Formula; System; Method; Remark; Parent bulk phase energy with the monoclinic (P21/c) bulk set to zero [meV per cation]
a free-standing (001) film of 4 cation layers cut from polar orthorhombic (Pca21) HfO2; polar axis c, with 2 H2O taken up on each face per 26 Å² cell; HSE06 on r²SCAN+rVV10 geometries; not checked against measurements; 72.4
a free-standing (001) film of 8 cation layers cut from tetragonal (P42/nmc) Hf0.5Zr0.5O2; indexed on a 3.6 × 3.6 × 5.2 Å cell, Hf and Zr in alternate planes, with 2 × (O replaced by 2 F) on each face per 26 Å² cell; one-shot HSE06 on r²SCAN+rVV10 orbitals and geometries; not checked against measurements; 125.5
slab model of the tetragonal ZrO2 (110) surface (P42/nmc, free-standing, 2 cation layers); indexed with a = 3.6 Å, b = 3.6 Å, c = 5.2 Å, no adsorbates, symmetry imposed; r²SCAN+rVV10; not checked against measurements; 60.9